Task: estimate the PET-OMAD-S (machine-learned potential) result for Ti3V2N5 [R-3m].
Answer: Hill-averaged shear modulus GH 150.3 GPa, E_VRH 381.0 GPa, elastic stiffness constant C11 461.4 GPa, elastic stiffness constant C12 158.2 GPa, elastic stiffness constant C13 201.6 GPa and elastic stiffness constant C33 411.0 GPa